Computed values

tetragonal ZrZnAl2 (P4_2/mmc) by the RPA on formation and cohesion (on PBEsol's orbitals) (remark: from hcp Zr) => random-phase-approximation (RPA) formation energy -0.51 eV per atom
monoclinic ClF (P2_1/c) by the RPA on formation and cohesion (on PBEsol's orbitals) => random-phase-approximation (RPA) formation energy -0.27 eV per atom, RPA atomization energy per atom 1.09 eV per atom